Simulation summary

With r²SCAN, we obtain for Zr<sub>2</sub>Ir<sub>2</sub>Al<sub>3</sub>Ga (space group Cm) (+3% (010) biaxial strain, out-of-plane dimension fixed) a density of electronic states g(E) within roughly 0.2 eV on either side of the Fermi level of 0.418 states/eV per atom, a strain energy of 28.51 meV atom⁻¹ and a mean in-plane stress σ<sub>∥</sub> (positive = tensile) of 8.434 GPa.
Calculations on ZrTi<sub>2</sub>Se<sub>6</sub> (space group C2/m) ((001)-plane biaxial strain: -1%) with rev-vdW-DF2 yield a density of electronic states g(E) within roughly 0.2 eV on either side of the Fermi level of 0.240 states/eV per atom, a strain energy of 0.973 meV atom⁻¹ and a mean in-plane stress σ<sub>∥</sub> (positive = tensile) of -0.589 GPa.
Calculations on Hf3Ga2 (space group P4/mbm) (on the lattice of Hf3Si2) with r²SCAN yield a density of electronic states g(E) within roughly 0.2 eV on either side of the Fermi level of 0.993 states/eV per atom, a Voigt–Reuss–Hill shear modulus of 96.15 GPa, a Young's modulus (Voigt–Reuss–Hill average) of 241.6 GPa, a single-crystal elastic constant C11 of 300.0 GPa, a single-crystal elastic constant C12 of 99.35 GPa and a single-crystal elastic constant C13 of 123.0 GPa.
With PBEsol+SOC, we obtain for TiWMoCo (space group Imm2) a density of electronic states g(E) within roughly 0.2 eV on either side of the Fermi level of 0.975 states/eV per atom, a largest on-site spin moment of 1.100 μ_B and a maximum magnitude of the site-projected orbital moment of 0.053 μ_B.
With SCAN+rVV10, we obtain for NbRe<sub>2</sub>S<sub>3</sub>Se<sub>3</sub> (space group P3m1) a density of electronic states g(E) within roughly 0.2 eV on either side of the Fermi level of 0.781 states/eV per atom.
Calculations on VCr2CoRh4 (space group I4/mmm) (at 6 GPa) with SOGGA11 yield a density of electronic states g(E) within roughly 0.2 eV on either side of the Fermi level of 1.169 states/eV per atom, a spin polarization near the Fermi level of 28.11 % and a largest on-site spin moment of 0.870 μ_B.
With r²SCAN, we obtain for NbTaSi3C5 (space group P3m1) a density of electronic states g(E) within roughly 0.2 eV on either side of the Fermi level of 0.360 states/eV per atom.
Calculations on Hf3Zr3RhSb2 (space group P-62m) with r²SCAN yield a density of electronic states g(E) within roughly 0.2 eV on either side of the Fermi level of 0.639 states/eV per atom.
With mBEEF, we obtain for NdAgIn<sub>3</sub> (space group I4mm) a density of electronic states g(E) within roughly 0.2 eV on either side of the Fermi level of 0.788 states/eV per atom, a spin polarization near the Fermi level of 57.15 % and a largest on-site spin moment of 3.254 μ_B.
Calculations on CaCoNiGa<sub>2</sub> (space group P4<sub>2</sub>/mmc) (same cell size and shape as CaCoNiSi<sub>2</sub>) with GGA-PBEsol yield a density of electronic states g(E) within roughly 0.2 eV on either side of the Fermi level of 0.524 states/eV per atom.
Calculations on Ti3Pt4 (space group I4/mmm) with HSE12s yield a density of electronic states g(E) within roughly 0.2 eV on either side of the Fermi level of 0.460 states/eV per atom.
With GGA-PBEsol, we obtain for UAsSe (space group P4/nmm) a density of electronic states g(E) within roughly 0.2 eV on either side of the Fermi level of 1.915 states/eV per atom, a spin polarization near the Fermi level of 86.13 %, a Voigt–Reuss–Hill shear modulus of 53.20 GPa, a Young's modulus (Voigt–Reuss–Hill average) of 135.1 GPa, a single-crystal elastic constant C11 of 158.9 GPa and a single-crystal elastic constant C12 of 111.5 GPa.
With vdW-DF3-opt1, we obtain for Pd<sub>3</sub>B<sub>2</sub> (space group Imma) a density of electronic states g(E) within roughly 0.2 eV on either side of the Fermi level of 0.286 states/eV per atom.
With vdW-DF, we obtain for HfTaSe<sub>3</sub>Te (space group P3m1) a density of electronic states g(E) within roughly 0.2 eV on either side of the Fermi level of 0.490 states/eV per atom.
With GGA-PBEsol, we obtain for PdGe (space group Cmcm) (same cell size and shape as PdSb) a density of electronic states g(E) within roughly 0.2 eV on either side of the Fermi level of 0.629 states/eV per atom, a mean Fermi speed of 6.217 10⁵ m/s, a Voigt–Reuss–Hill shear modulus of 21.49 GPa, a Young's modulus (Voigt–Reuss–Hill average) of 55.15 GPa, a Poisson's ratio (Voigt–Reuss–Hill average) of 0.283 and a longitudinal wave velocity of the polycrystalline aggregate of 3.103 km s⁻¹.
Calculations on D019 WIr3 (space group P63/mmc) with PBEsol+SOC (remark: doubtful) yield a density of electronic states g(E) within roughly 0.2 eV on either side of the Fermi level of 0.609 states/eV per atom.
With GGA-PBEsol, we obtain for Zr<sub>2</sub>NbB<sub>4</sub> (space group Immm) a density of electronic states g(E) within roughly 0.2 eV on either side of the Fermi level of 0.387 states/eV per atom.
Calculations on ThCuPO (space group P4/nmm) (+2% (110) biaxial strain, out-of-plane dimension fixed) with GGA-PBEsol yield a density of electronic states g(E) within roughly 0.2 eV on either side of the Fermi level of 0.055 states/eV per atom, a strain energy of 12.00 meV atom⁻¹ and a mean in-plane stress σ<sub>∥</sub> (positive = tensile) of 6.191 GPa.
With r²SCAN, we obtain for ZnP<sub>2</sub> (space group R3m) ((11-20)-plane biaxial strain: -0.5%) a density of electronic states g(E) within roughly 0.2 eV on either side of the Fermi level of 0.304 states/eV per atom, a mean Fermi speed of 9.753 10⁵ m/s, a strain energy of 0.420 meV atom⁻¹ and a mean in-plane stress σ<sub>∥</sub> (positive = tensile) of -0.821 GPa.
With v2-sregTM, we obtain for ReMo<sub>2</sub>S<sub>3</sub>Se<sub>3</sub> (space group P3m1) a density of electronic states g(E) within roughly 0.2 eV on either side of the Fermi level of 0.456 states/eV per atom.
With GGA-PBEsol, we obtain for Cu<sub>3</sub>AsSe<sub>4</sub> (space group I-42m) (under +5.4% shear between [100] and [001]) a density of electronic states g(E) within roughly 0.2 eV on either side of the Fermi level of 0.355 states/eV per atom, a strain energy of 6.342 meV atom⁻¹ and a shear component of the stress tensor of 1.726 GPa.
Calculations on L12 PtCu<sub>3</sub> (uniaxial strain ∥ [110]: -1.5%) with r2SCAN+SOC yield a density of electronic states g(E) within roughly 0.2 eV on either side of the Fermi level of 0.460 states/eV per atom.
Calculations on In<sub>2</sub>NBi (space group P4/nmm) (same cell size and shape as La<sub>2</sub>NBi) with GGA-PBEsol yield a density of electronic states g(E) within roughly 0.2 eV on either side of the Fermi level of 0.644 states/eV per atom.
With r²SCAN, we obtain for Au<sub>6</sub>In<sub>2</sub>Bi (space group C2/m) a density of electronic states g(E) within roughly 0.2 eV on either side of the Fermi level of 0.327 states/eV per atom.
Calculations on HfTaNbN<sub>3</sub> (space group P3m1) with TPSS yield a density of electronic states g(E) within roughly 0.2 eV on either side of the Fermi level of 0.418 states/eV per atom.
Calculations on AuTaS<sub>3</sub> (space group Cmcm) with OFR2 yield a density of electronic states g(E) within roughly 0.2 eV on either side of the Fermi level of 0.033 states/eV per atom.
With GGA-PBEsol, we obtain for Zr<sub>3</sub>Ga<sub>4</sub> (space group Immm) ((001)-plane biaxial strain: +1%) a density of electronic states g(E) within roughly 0.2 eV on either side of the Fermi level of 0.479 states/eV per atom, a strain energy of 2.547 meV atom⁻¹ and a mean in-plane stress σ<sub>∥</sub> (positive = tensile) of 2.426 GPa.
With DFT-LDA, we obtain for TiRh<sub>4</sub>Al<sub>5</sub> (space group P4/mmm) a density of electronic states g(E) within roughly 0.2 eV on either side of the Fermi level of 0.330 states/eV per atom.
With WC, we obtain for Ag<sub>2</sub>NiAl<sub>3</sub> (space group P3m1) (remark: doubtful) a density of electronic states g(E) within roughly 0.2 eV on either side of the Fermi level of 0.361 states/eV per atom.
With GGA-PBEsol, we obtain for Sn2CdHgSe4 (space group P2/m) a density of electronic states g(E) within roughly 0.2 eV on either side of the Fermi level of 0.197 states/eV per atom.
Calculations on CoPt<sub>6</sub>Sn (space group P4/mmm) ((001)-plane biaxial strain: -1%) with GGA-PBEsol yield a density of electronic states g(E) within roughly 0.2 eV on either side of the Fermi level of 1.112 states/eV per atom, a spin polarization near the Fermi level of -34.77 %, a largest on-site spin moment of 2.151 μ_B, an orbital moment of the most magnetic element of 0.046 μ_B, a strain energy of 2.612 meV atom⁻¹ and a mean in-plane stress σ<sub>∥</sub> (positive = tensile) of -2.904 GPa.
With DFT-LDA, we obtain for V<sub>4</sub>Mn (space group I4/m) a density of electronic states g(E) within roughly 0.2 eV on either side of the Fermi level of 1.094 states/eV per atom.